DFT results

AuSn2 intermetallic in Pnnm, No. 58
functional: DFT-r2SCAN
remark: without LO-TO splitting
top optical phonon: 167 cm⁻¹

AlGa2N2Sb in P3m1, No. 156
functional: vdW-DF-cx
energy of formation: -0.49 eV per atom

Ga5InSe5S in Cm, No. 8
functional: rVV10
volume: 25.9 Å³ per atom

Ca2PBr in R-3m, No. 166
functional: DFT-PBEsol
density: 3.025 g/cm³
mean distance to the nearest neighbour: 2.892 Å
lattice constant a: 4.179 Å
lattice constant c: 20.80 Å
mean distance from the Br site to its 6 nearest neighbours: 3.160 Å

Sr2PtCo3 in R-3m
functional: MACE-MPA-0 (machine-learned potential)
remark: without LO-TO splitting
top optical phonon: 167 cm⁻¹

NbCu5 intermetallic in Cmmm, No. 65
functional: DFT-r2SCAN
lowest optical phonon at the zone centre (negative if imaginary): -41.77 cm⁻¹

CsNaSn2Cl6 in R3
functional: DFT-r2SCAN
density: 3.023 g/cm³
mean distance to the nearest neighbour: 2.696 Å
lattice constant a: 7.820 Å
mean distance from the Cs site to its 6 nearest neighbours: 3.514 Å

V6GeAs in Pm-3, No. 200
functional: DFT-PBEsol
remark: without LO-TO splitting
top optical phonon: 291 cm⁻¹

W2NbS4Te2 in Cm, No. 8
functional: r2SCAN+D3(BJ)
lattice constant a: 16.11 Å
lattice constant b: 3.355 Å
lattice constant c: 7.489 Å
density: 7.480 g/cm³
mean distance to the nearest neighbour: 2.484 Å
β of the conventional cell: 112.3 °

wurtzite magnesium selenide in P6_3mc, No. 186, -0.75% biaxial strain in the (11-20) plane
functional: DFT-HSE06
calculated band gap: 3.65 eV
expt.: unstrained MgSe (zinc blende, F-43m): band gap 4.05 eV (300 K)

beryllium copper indium sulfide (Be2CuInS4) in I-42m, No. 121
functional: PET-MAD-S 1.6 (machine-learned potential)
bulk modulus: 84 GPa

CuPt-ordered GaInP2 in R3m, No. 160
functional: DFT-r2SCAN
lattice constant a: 4.013 Å
lattice constant c: 19.75 Å
density: 4.458 g/cm³
mean distance to the nearest neighbour: 2.409 Å
shortest distance from In to its first shell of neighbours: 2.502 Å
longest distance from In to its first shell of neighbours: 2.553 Å